First-principles data

Compound; Case; Functional; Remark; Adsorption energy penalty vs. the clean surface (positive = weaker binding) [eV]
(CH₃)₂NNH₂ adsorbate on Rh(111) with a preadsorbed Me-amd density of 2.5 nm⁻²; 1.57 nm² cell, Me-amd: N,N'-dimethylacetamidinate; rev-vdW-DF2; "this method missed its lab check on clean surfaces; the clean surface's cell may differ in width"; 0.70